rhombohedral Ti$_2$PS$_2$ [No. 166], atomically thin sheet, 2-layer-thick film / HSE06+D3(BJ) / density of states within about 0.2 eV of the Fermi energy 0.379 states/eV per atom
tetragonal CaScAu$_4$ [No. 123], (110) face, thickness t = 10.1 Å / HSE06 / density of states within about 0.2 eV of the Fermi energy 0.426 states/eV per atom
SrLa4Ag5, (110) film, about 8 Å thick, with Cd for the outermost Ag / HSE06 / density of states within about 0.2 eV of the Fermi energy 0.970 states/eV per atom
RhCu2Al3 [P-3m1], (11-20) surface, 8.4 Å film / SOGGA (remark: doubtful) / density of states within about 0.2 eV of the Fermi energy 0.358 states/eV per atom
rhombohedral IrRh$_2$Pt [No. 166], (11-20) face, thickness t = 12.2 Å / mBEEF / density of states within about 0.2 eV of the Fermi energy 1.394 states/eV per atom
orthorhombic Ti$_2$NbCo$_3$ [No. 74], (001) face, thickness t = 5.9 Å / PBEsol / density of states within about 0.2 eV of the Fermi energy 1.096 states/eV per atom
hexagonal Sc$_4$InGeC$_2$ [No. 187], (11-20) face, thickness t = 4.9 Å / HSE06 (remark: doubtful) / density of states within about 0.2 eV of the Fermi energy 0.215 states/eV per atom
orthorhombic Ca$_2$AlSi [No. 38], (010) face, thickness t = 15.5 Å / r²SCAN / density of states within about 0.2 eV of the Fermi energy 0.401 states/eV per atom
VSn2 [P6422], (0001) surface, 7.3 Å film / HSE06 / density of states within about 0.2 eV of the Fermi energy 0.392 states/eV per atom / spin polarisation near the Fermi level -38.21 % / highest spin magnetic moment among all atomic sites 2.739 μ_B
rhombohedral AgSb$_3$ [No. 166] / r2SCAN+D3(BJ) / density of states within about 0.2 eV of the Fermi energy 0.497 states/eV per atom / ⟨v$_F$⟩ 10.05 10⁵ m/s
TiTa2WN4 [P3m1] / r²SCAN / density of states within about 0.2 eV of the Fermi energy 0.242 states/eV per atom
NbIr, thin film exposing the (101) face, thickness of about 9 Å, with substitution of the outermost Nb by V / MGGAC / density of states within about 0.2 eV of the Fermi energy 0.751 states/eV per atom / spin polarisation near the Fermi level 1.17 % / highest spin magnetic moment among all atomic sites 1.805 μ_B
Zr2AuAg [P4/mmm], (110) surface, 8.6 Å film / PBEsol / density of states within about 0.2 eV of the Fermi energy 1.255 states/eV per atom
monoclinic Pd$_7$Ni$_5$ [No. 12], (100) face, thickness t = 5.4 Å / PBEsol / density of states within about 0.2 eV of the Fermi energy 1.532 states/eV per atom / spin polarisation near the Fermi level -64.45 % / highest spin magnetic moment among all atomic sites 0.879 μ_B
GdGa2 [P6/mmm], (11-20) surface, 8.4 Å film / HSE06 / density of states within about 0.2 eV of the Fermi energy 0.568 states/eV per atom / spin polarisation near the Fermi level -8.57 % / highest spin magnetic moment among all atomic sites 7.269 μ_B
tetragonal TaPt [No. 123], (101) face, thickness t = 13.8 Å / PBEsol / density of states within about 0.2 eV of the Fermi energy 0.665 states/eV per atom